Formula & Symmetry & Case & Method & Remark & Wavenumber of the lowest-lying optical phonon at the Brillouin zone centre (negative if imaginary) [cm-1] \\
\hline
Si5C3 & R3m & +2% uniaxial strain along [0001] & Tersoff (force field) & - & 128.4 \\
Zn6SeTe5 & R3 & - & MACE-MPA-0+D3(BJ) (machine-learned potential) & - & 38.51 \\
LuMoO$_4$Br & P-1, No. 2 & -1.6% strain applied along the [001] axis & DFT (PBEsol) & - & 40.92 \\
HgO & P3221 & +3% biaxial strain in the (11-20) plane & BLYP+D3(BJ) & - & 33.27 \\
cubic BaMoO$_3$ & - & +0.5% strain applied along the [001] axis & HSE12s & - & 149.1 \\
InGa$_3$AsSb$_3$ & Cm, No. 8 & - & hybrid DFT (HSE06) & - & 37.69 \\
BaSi$_2$ & P6/mmm, No. 191 & -3% (11-20) biaxial strain & SevenNet-0 (machine-learned potential) & - & 20.79 \\
As2S2Se & R-3m & on the lattice of Sb2S2Se & PET-OMat-S+D3(BJ) (machine-learned potential) & - & -128.9 \\
Bi2Se3 & P21/m & - & WC & - & 35.28 \\
Co$_2$Si & Fm-3m, No. 225 & -2% (001) biaxial strain & hybrid DFT (HSE06) & doubtful & 198.8 \\
antiperovskite Ca$_3$SnO & - & -0.75% (111) biaxial strain & DFT (r2SCAN) & - & 96.36 \\
Cu$_3$Sn & P6$_3$/mmc, No. 194 & (11-20) plane strained biaxially by +3%, remaining dimensions unchanged & DFT (PBEsol) & - & 80.75 \\